Simulation summary

crystal  symmetry  method  energy gain of the FM state over the most stable alternative spin configuration [meV per magnetic atom]
Cu3NiPd2O6  Pmna  DFT-r2SCAN  -43